First-principles data

* tetragonal ordered Ga0.875Al0.125P in P-4m2, -1.2% equibiaxial strain in (001): MACE-MPA-0 (machine-learned potential) volume 20.6 A^3/atom
* Hf2ZrTiN4 in Cmmm: PET-OMat-S (machine-learned potential) volume 11.3 A^3/atom
* tetragonal BiInH6 in P4/mmm, P4/mmm atomic arrangement with 67% mixed pairs: GGA-PBEsol volume 16.0 A^3/atom
* rhombohedral Pt4Na7Sb in R3: WC volume 24.6 A^3/atom